formula	case	method	remark	quadrupole coupling eQVzz/h of ⁵¹V [MHz]
4H-SiC	complex of vanadium at the silicon position and arsenic at the silicon position, 4H polytype, charge +1, spin 1/2, on the hexagonal site of Si and the quasi-cubic site of Si, about Cs symmetry, nucleus: V with 4 C at 1.94 to 2.02 Å, part of the defect and with the most spin	PBEsol on HSE06 geometries	not checked against measurements	6.05